formula & space group & system & functional & specific surface energy [J/m^2] \\
\hline
AgCu(001) surface & P4/nmm & 14.3 Å film & GGA-PBEsol & 1.14 \\
Zn$_{2}$SSe(010) surface & Cm & 7.8 Å film & PET-OMAD-S (machine-learned potential) & 0.43 \\